| Formula | Space group | Theory | Remark | Magnetization M [μB per atom] |
|---|---|---|---|---|
| In2AuNi | P-3m1, No. 164 | r2SCAN+rVV10 | - | 0.00 |
| β-manganese pyrovanadate | C2/m, No. 12 | r2SCAN+U | - | 0.91 |
| α-gallia | R-3c, No. 167 | r2SCAN+U | - | 0.00 |
| RhSbS | P2_13, No. 198 | HSE06 | - | 0.00 |
| rhombohedral LaGaO3 | R-3c | HSE06 | - | 0.00 |
| Mn9FeCo8Al18 | C2/m | r2SCAN | the magnetic order is undecided | 0.61 |
| MoTaO4 | Cmmm, No. 65 | r2SCAN+U | - | 0.00 |
| InHgPSe | R3m, No. 160 | r2SCAN+rVV10 | - | 0.00 |
| Bi12Pd4Ba | Im-3, No. 204 | r2SCAN+rVV10 | - | 0.00 |
| V6ScGe6 | P6/mmm, No. 191 | r2SCAN | - | 0.00 |
| Rh31Hf | Pm-3m, No. 221 | r2SCAN | - | 0.00 |
| Ta(NS2)8(AsF6)7F6 | C2/m | rev-vdW-DF2 | - | 0.00 |